* free-standing Hf<sub>0.5</sub>Zr<sub>0.5</sub>O<sub>2</sub> slab (parent phase: antipolar orthorhombic Pbca, orientation: (010), cation layers: 6), layered order with alternate Hf and Zr planes, 10.0 × 5.2 × 5.1 Å reference cell for indices, +3% biaxial lattice strain, no surface passivation: r2SCAN+rVV10 (remark: not checked against measurements; it may have no barrier to the lower form; only metastable; the k-mesh can miss a band edge) depth of the valence band maximum below the higher of the two surface vacuum levels 8.24 eV, ionization energy (IE) on the side with the lower vacuum energy 7.83 eV, EA (higher-vacuum-level surface) 4.49 eV, depth of the conduction band minimum below the lower of the two surface vacuum levels 4.08 eV, computed band-gap energy (counting any surface states) 3.75 eV